Calculated properties

According to r²SCAN50, Ca4SnN4 [P-1, no. 2] has a computed E_g of 4.71 eV.

According to HSE06, Hg2Zn2Se3Te [Cm, no. 8] (+2.4% equibiaxial strain in (001), other strain components zero) has a computed E_g of 0.60 eV.

At the OFR2 level, Zr3Ag2PdAl3 [P-62m] shows a computed E_g of 0.00 eV.

At the DD-RSH-CAM level, InGa2AlO6 [R-3, no. 148] (+0.75% (0001) biaxial strain) shows a computed E_g of 5.80 eV.